According to r2SCAN+rVV10, the (111) face of Pd3YS4 [Pm-3n, #223] has a work function of 4.73 eV. At the DFT (r2SCAN) level, the (11-20) face of Pd5Ca [P6/mmm, #191] shows a work function of 4.39 eV. At the DFT (r2SCAN) level, the (211) face of Fe8Mn [I4/mmm, #139] shows a work function of 4.28 eV. According to DFT (r2SCAN), the (100) face of RuLaSi3 [I4mm, #107] has a work function of 3.97 eV. At the DFT (r2SCAN) level, the (100) face of Al3PtCa [I4mm, #107] shows a work function of 4.05 eV. According to r2SCAN+rVV10, the (100) face of Hf8ON2 [C2/m, #12] has a work function of 3.56 eV. At the RPBE level, the (110) surface of Co [Im-3m] shows a work function of 4.74 eV. When Co (P63/mmc) is measured, the work function is 4.8 eV (approximate value). According to DFT (r2SCAN), the (201) surface of Zr2MoSi2 [P4/mbm] has a work function of 4.26 eV. At the DFT (r2SCAN) level, the (201) face of TlBe2Hf2 [P4/mbm, #127] shows a work function of 4.19 eV. At the DFT (r2SCAN) level, the (105) face of Pt3Pd2 [I4/mmm, #139] shows a work function of 5.49 eV. According to DFT (r2SCAN), the (211) face of NiFeV6 [Pm-3, #200] has a work function of 4.08 eV. At the r2SCAN+rVV10 level, the (001) surface of LaRhGe [P4/nmm] shows a work function of 2.42 eV. According to DFT (r2SCAN), the (11-2) face of Hf7N8 [P-1, #2] has a work function of 2.17 eV. According to DFT (r2SCAN), the (210) face of ZnPt10Mn4Ge [P2/m, #10] has a work function of 5.02 eV. At the r2SCAN+rVV10 level, the (0001) face of CdI2-type ZrTe2 shows a work function of 5.04 eV. At the DFT (r2SCAN) level, the (116) surface of Pd5Au2Ga [I4/mmm] shows a work function of 4.99 eV. According to DFT (r2SCAN), the (210) face of Co2FeB [Pnma, #62] has a work function of 4.36 eV. According to DFT (r2SCAN), the (112) face of Cu2Sc2Si3 [Cmcm, #63] has a work function of 4.27 eV. At the DFT (r2SCAN) level, the (012) surface of HfMoN2 [Pnma] shows a work function of 3.22 eV. According to r2SCAN+rVV10, the (10-11) face of Ga5Sr [P6/mmm, #191] has a work function of 4.04 eV. At the DFT (r2SCAN) level, the (10-11) face of AlB2-type LuB2 shows a work function of 3.56 eV. At the DFT-PBEsol level, the (221) face of Zn2TiGe [P4/mmm, #123] shows a work function of 4.27 eV. At the r2SCAN+rVV10 level, the (001) face of Sc6Te2Se [Pnma, #62] shows a work function of 3.60 eV. According to DFT (r2SCAN), the (100) face of Au2Ag2Ba5 [Cmce, #64] has a work function of 2.72 eV.